## elementary step Pt(CH₃)(CO)₂* + * → Pt(CO)₂* + CH₃* on Pt(111)
harmonic transition-state theory on optB88-vdW//rev-vdW-DF2 results
remark: the same calculation in rev-vdW-DF2 missed its lab check on barriers; the barrier may be too low, as DFT didn't follow the whole path; an earlier saddle may be higher
lg(k_rev/s⁻¹) at 300 °C, site-normalised, unit coverages: 6.1

## CuAu-type In₀.₅Ga₀.₅As, substitutional Be impurity at the Ga site, alternate (001) planes of In and Ga, unlike the mostly random real alloy, charge -1, D2d-symmetric
HSE06 at r²SCAN's lattice results
average Be–As bond length (4 bonds of the defect Be, 64-site supercell, single k-point): 2.324 Å

## an N vacancy with added H near the interface of Si3N4 on the polar faces of Al0.25Ga0.75N, 1.4 Å into the amorphous Si3N4 from interface 2, the N face, (000-1), of Al0.25Ga0.75N against Si3N4
HISS results
remark: one site in one model; a metastable level in HSE06; the same calculation in HSE06 missed its lab check
Fermi level position above the Al₀.₂₅Ga₀.₇₅N VBM where the stable charge state changes between +1 and 0: 0.96 eV

## heavily silicon-doped BP (F-43m, 2.7×10²¹ dopant atoms/cm³ on 6.25% of the phosphorus sites), neutral dopants in a periodic supercell, undoped r2SCAN lattice parameters, without SOC
LAK on r²SCAN geometries results
remark: the same calculation in HSE06 missed its lab check
Drude effective mass for an equal density of holes in the rigid bands of the undoped host: 0.449 m_0
unscreened plasmon energy of the undoped host at matched hole density in the rigid-band approximation (RBA): 2.87 eV

## Y single atom on a free-standing 1H-MoSe₂ monolayer with a single O-for-Se substitution in the top Se layer
rev-vdW-DF2 on r²SCAN+rVV10 geometries results
remark: the same calculation in r2SCAN+rVV10 missed its lab check
binding energy at the most stable site, relative to the free atom (positive = bound): 3.33 eV
energy of the transition state for crossing the sheet, with the free atom as zero: -0.61 eV
energy of the most strongly bound site measured from the adatom state on the pristine sheet: -1.29 eV
energy of the penetration transition state referenced to the adatom on the pristine sheet: 1.43 eV

## a Si dangling bond (backed by three Si) near the interface of Al2O3 on Si(001), 0.5 Å into the Si from interface 2, the lower (001) face of Si against Al2O3, total charge 0, reaction: among the atoms of Si-Cl + H2O, a step that breaks Si-Cl, Al-O and O-H and forms Si-O, Al-Cl and O-H
r²SCAN results
remark: one path at one site in one model; the products have a lower arrangement; not checked against measurements
energy of the final configuration relative to an isolated uncharged passivated centre and one H₂O molecule in vacuum: -0.40 eV

## gas-phase protonolysis CpNi(NO) + CH₃OH → Ni(CH₃O)(NO) + CpH
PW6B95-D3(BJ)//ωB97X-D3(BJ) results
remark: the same calculation in ωB97M-V missed its lab check on activation energies; the saddle lies below the separated products; spin-contaminated
enthalpy of the singlet transition state relative to the separated reactants at 298 K: 114.4 kJ mol⁻¹

## amorphous oxide of Ga and Zn in the atomic ratio 5:1, Ga atom (bonded to 4 O; 2.32 Å from the defect) at an O vacancy with two H 2.7 and 4.2 Å away (charge +2; as one H on metal and a hydroxyl; the missing O was bonded to 3 Ga; the metals nearest to the vacant site are Ga at 2.0 Å, Ga at 2.1 Å, Ga at 2.4 Å, Ga at 2.8 Å and Ga at 3.4 Å)
HSE06 on r²SCAN geometries results
remark: such values missed their lab check; a learned potential made the glass
nuclear quadrupole coupling constant C_Q of ⁷¹Ga: -15.3 MHz

## the gas-phase dissociative electron attachment e⁻ + MgCp(OSiMe3) → MgCp + OSiMe3⁻
B2GP-PLYP-D3(BJ)//ωB97X-D3(BJ) results
remark: not checked against measurements
thermochemical threshold at 0 K: 2.12 eV

## amorphous In-Zn oxide (In:Zn = 1:3), In atom (bonded to 5 O; to 6 O without the defect; 2.73 Å from the defect) at an O vacancy (charge +2; the missing O was bonded to 3 In and 1 Zn; nearest metals In at 2.0 Å, Zn at 2.3 Å, In at 2.4 Å, In at 2.7 Å and In at 3.5 Å)
r²SCAN results
remark: such values missed their lab check, which had only other elements; a learned potential made the glass; includes a lasting rearrangement of the glass; the sign means little, as η is near 1
¹¹⁵In quadrupolar coupling constant C_Q: 180 MHz
η_Q: 0.98

## amorphous oxide of In and Ga in the atomic ratio 1:2, In atom (neighbours O at 2.06, 2.10, 2.14, 2.18 and 2.28 Å; nearest metal Ga at 3.06 Å; 3.8 Å from the defect) at an O vacancy holding one H (charge 0; as H on metal; the missing O was bonded to 4 In; nearest metals In at 2.0 Å, In at 2.3 Å, In at 2.4 Å, Ga at 3.4 Å and Ga at 3.6 Å)
LAK on r²SCAN geometries results
remark: not checked against measurements; a learned potential made the glass; it may ionize in a larger cell; the isotropic part lacks core polarization; this form is never the stable one in HSE06
¹¹⁵In isotropic hyperfine coupling constant: 322 MHz
principal hyperfine parameter A_ii of ¹¹⁵In (smallest in magnitude): 321 MHz
intermediate-magnitude principal value of the ¹¹⁵In hyperfine tensor: 321 MHz
strongest principal hyperfine coupling to the indium-115 nucleus: 324 MHz

## amorphous oxide of In and Ga in the atomic ratio 3:1, O atom (bonded to 3 In and 1 Ga; 3.72 Å from the defect) at interstitial H (charge +1; as a hydroxyl; nearest metals Ga at 2.4 Å, In at 2.6 Å, In at 2.7 Å, In at 2.9 Å and In at 3.1 Å)
LAK on r²SCAN geometries results
remark: such values missed their lab check; a learned potential made the glass
¹⁷O quadrupolar coupling constant C_Q: 2.14 MHz